{"formula": "TaNi2Se2", "sg": "Pnma", "xc": "r2SCAN+rVV10", "shear modulus [GPa]": 32, "Young's modulus [GPa]": 82}